Computed values

With PBEsol ΔSCF on r2SCAN+rVV10 geometries, we obtain for a surface Zn atom (bonded to 4 O; 1.1 Å below the adsorbate-free surface's top heavy atom) beside intact adsorbed TiCl4 on a-InGaZnO4 (6.9 OH/nm²) (θ = 0.86 nm⁻²) (remark: its lab check passed, but had no case like this; one small patch, and a learned potential made the glass; the surface is metastable, as it has a lower form; its calibration, in a metal, may not carry over; a bond of the surface opens) a BE(Zn 2p3/2) relative to E_vac of the surface prior to adsorption (single-line experimental calibration) of 1026.64 eV.